## reaction between adsorbed IrCl₂ and one hydrogen adatom yielding surface-bound IrCl and HCl on the Si-terminated (011) face of IrSi (axes chosen so that b < a < c)
rev-vdW-DF2 results
breaking Ir-Cl bond distance at the TS: 3.58 angstrom
length of the forming Cl-H bond in the transition state: 1.51 angstrom
magnitude of the imaginary vibrational wavenumber at the saddle point, slab kept rigid: 376 cm⁻¹
q_ads(TS), net Bader charge: -1.09 e
zero-point energy correction to the forward activation energy: -0.09 eV